Calculated properties

[r2SCAN + harmonic transition-state theory] Al2Cu (I4/mcm, #140), interstitial iodine (I_i) diffusion, via kick-out of Al by I, along the fastest diffusion direction, [001] (remark: not checked against measurements; the small cell strains the interstitial, raising its energy; the small cell strains the saddle, raising its energy; the whole cell distorts at a saddle, so it may depend much on the cell's size; one saddle of the network is mostly a move of host atoms, with an assumed prefactor; most of the impurity would be trapped at vacancies, so a measured diffusivity would be lower): common logarithm of the diffusion constant in m² s⁻¹ at 100 °C = -15.8, common logarithm of the diffusion constant in m² s⁻¹ at 400 °C = -12.1, common logarithm of the diffusion constant in m² s⁻¹ at 800 °C = -10.3, activation energy for diffusion from the Arrhenius slope at 400 °C = 0.62 eV, log10 D0 (D0 in m²/s, T = 400 °C) = -7.4
[PBEsol] Pca2₁ ZrO2 with 6.25% Ni on cation sites, compensated by vacancies on 3.12% of O sites, fully relaxed at zero stress, one Zr30Ni2O62 special quasirandom structure, uniform switching path that exchanges the polar and spacer layers (remark: not checked against measurements): transition-state energy for polarization switching, relative to the initial polar state = 28.2 meV per formula unit, total energy change on polarization reversal with the dopant configuration frozen = 19.9 meV per formula unit, spontaneous polarization Ps (half the switched charge along c) = 43.2 μC/cm²
[ωB97M-V//ωB97X-D3(BJ)] electron-induced heterolytic cleavage of gas-phase CN into the N cation and the C anion, parent molecule: cyano radical (remark: not checked against measurements): Eth (thermochemical, 0 K) = 20.67 eV
[HSE06-D3(BJ)//r2SCAN+rVV10] amorphous TiO2 with 4.1 OH per nm², full inhibitor layer of pyridine (bound by pyridine + H* → C5H6N*), 1.46 nm² cell, 1.4 molecules per nm² (remark: r2SCAN+rVV10 missed its lab check on layers' densities and losses; one more molecule would fit; one patch of a glass that a learned potential made): average reaction energy per molecule = -1.37 eV, re-adsorption reaction energy of the least strongly bound molecule = -1.12 eV
[r2SCAN molecular dynamics] clean Pt(111) surface, one impact of a neutral 14.3 eV Xe atom, target at 0 K, bombarded at 45° to the normal, line of incidence 1.40 and 1.12 Å from two Pt atoms in the top surface plane, depth zero at the highest host atom, negative on the vacuum side (remark: one trajectory, not a mean): kinetic energy of the substrate at t = 89.9 fs = 0.79 eV, kinetic energy of the substrate at t = 93.6 fs = 1.27 eV, kinetic energy of the substrate at t = 130.5 fs = 3.78 eV, kinetic energy of the substrate at t = 171.8 fs = 3.41 eV, kinetic energy of the substrate at t = 232.2 fs = 2.14 eV, kinetic energy of the substrate at t = 272.6 fs = 2.15 eV
[binary-encounter-Bethe (BEB) theory on Hartree-Fock orbitals with an ωB97M-V threshold] gaseous GaCl3(thf), name: trichloro(tetrahydrofuran)gallium (remark: not checked against measurements): maximum of the total ionization cross section σ_ion(E) for electron collisions = 22.0 Å², electron energy at the peak of the ionisation cross section = 78 eV
[DLPNO-CCSD(T)/CBS//B3LYP-D4 plus ωB97M-V/SMD solvation] the aqueous cleavage of the Al-N bond of Al(OH)2(H2O)-NHAl(OH)2(H2O) (a cluster model of AlN) by HF2⁻, 3 further explicit waters, etchant at 1 mol/L, a path on which the metal first binds the new group (remark: this method missed its lab check; includes the metal's uptake of water; the metal may hold too few waters; forms with a further bridge, which can be much lower, were left out): Gibbs free energy of the product complex relative to the separated reactants at 25 °C = -108.7 kJ mol⁻¹
[RPBE + transition-state theory with r2SCAN vibrations] PdSi (Pnma, #62), Pd excess of 0.2 at.% (remark: the same calculation in r2SCAN missed its lab check on diffusion in compounds; a lower path may exist): local Arrhenius slope −kB ∂ln D/∂(1/T) at 300 °C for net-transport, non-tracer D of Pd along c = 1.23 eV, log₁₀ of the c-axis Pd diffusivity for net mass transport (not the tracer diffusivity) in cm²/s at 100 °C = -22.6, log₁₀ of the c-axis Pd diffusivity for net mass transport (not the tracer diffusivity) in cm²/s at 300 °C = -16.8, log₁₀ of the c-axis Pd diffusivity for net mass transport (not the tracer diffusivity) in cm²/s at 400 °C = -15.2
[PBEsol on HSE06 geometries] diamond cubic Si (Fd-3m, #227), substitutional manganese dopant, charge -2, spin 5/2, about Td symmetry, nucleus: Si with 4 Si at 2.34 to 2.36 Å, 5.96 Å from the atom with the most spin, mean of 12 alike (remark: the isotropic part lacks core polarization): isotropic ²⁹Si hyperfine parameter A_iso = -6.40 MHz, axial spin-dipolar term b of the ²⁹Si A-tensor (A∥ = a_iso + 2b) = -0.23 MHz
[r²SCAN] 22° asymmetric grain boundary (10 -9 -1 7)/(5 -11 6 7) containing C solute atoms in close-packed hexagonal Ru, minimum-energy arrangement found, solute density 6.75 atoms nm⁻²: min. C-Ru interatomic distance, d_min = 1.95 Å, average Bader charge of the C solute atoms = -0.79 e, average volume of the Voronoi polyhedra around the C solute atoms = 9.8 Å3
[B3LYP-D4/C-PCM] SiF3-OPO(OH)2(aq), dash indicates the target bond, before onset of attack: Si-O bond distance (bond to the leaving group) = 1.604 Å
[transition-state theory on rev-vdW-DF2//r2SCAN+rVV10] model ruthenium native oxide, disordered RuO2 on Ru(0001), OH density 3.8 per nm², reaction O-H* + SiMe2(NMe2)2 → O-SiMe2(NMe2)* + HNMe2 (SiMe2(NMe2)2 = bis(dimethylamino)dimethylsilane), 1.57 nm² supercell, gas pressure 10 Pa (remark: this method missed its lab check on sticking probabilities; a higher saddle may lie on the way; its electronic state is in doubt; one patch of a glass that a learned potential made; with estimated vibrations): decadic logarithm of the reverse reaction rate constant, k in s⁻¹, at 250 °C = 11.9, log10 of the reaction probability per surface collision at 250 °C = -1.1